Calculations on Mn₄Ga₄AlIn₃ in Imm2 with DFT (PBEsol) (remark: not the ground state) yield an avg. distance from In to its 10 NNs of 2.847 Å.